Simulation summary

r2SCAN meta-GGA predicts that Ba3Hf2O5S2 (I4/mmm) (at 300 K) has a phonon frequency below which 50% of the heat is carried for a grain size of 100 nm of 95 cm-1 and a phonon frequency below which 90% of the heat is carried for a grain size of 100 nm of 276 cm-1.

r2SCAN meta-GGA predicts that SrAgTeF (P4/nmm) has a F c-axis RMS displacement at 298 K of 0.116 angstrom and a root-mean-square displacement of fluorine perpendicular to the c axis at 298 K of 0.110 angstrom.

r2SCAN meta-GGA gives Ag1 Rh1 S2 (P21/m) an average volume per atom of 19.3 Å³/atom.

r2SCAN + spin-orbit coupling gives free holes in Ca3 Lu4 O9 (R3) (remark: The holes are so heavy that they may hop rather than move in bands, which the calculation assumes) a thermoelectric power (TEP) at 300 K with doping of 1e+18 per cubic centimetre of 688 uV/K, a thermoelectric power (TEP) at 300 K with doping of 1e+19 per cubic centimetre of 490 uV/K, a thermoelectric power (TEP) at 300 K with doping of 1e+20 per cubic centimetre of 296 uV/K and a thermoelectric power (TEP) at 300 K with doping of 1e+21 per cubic centimetre of 127 uV/K.

r2SCAN meta-GGA predicts that O4 P1 Tb1 (I41/amd) (at a temperature of 300 K) has a phonon frequency below which 50% of the heat is carried for a grain size of 100 nm of 87 cm-1 and a phonon frequency below which 90% of the heat is carried for a grain size of 100 nm of 193 cm-1.

r2SCAN meta-GGA predicts that Na2Er2B2TeO10 (P21/c) (at 300 K) has a median heat-carrier MFP of 33 nm, a median heat-carrier speed of 2.7 km s⁻¹ and a median lifetime of heat-carrying phonons of 10 ps.

r2SCAN meta-GGA predicts that Sc4C3 (I-43d) has an orientation-averaged linear CTE (1000 K) of 10.4 ppm/°C and an orientation-averaged linear CTE (1300 K) of 10.5 ppm/°C.

r2SCAN+U predicts that Mg2 O6 Sn1 V1 (P1) (at a temperature of 300 K) has a median heat-carrier MFP of 67 nm, a median heat-carrier speed of 4.2 km s⁻¹ and a median lifetime of heat-carrying phonons of 13 ps.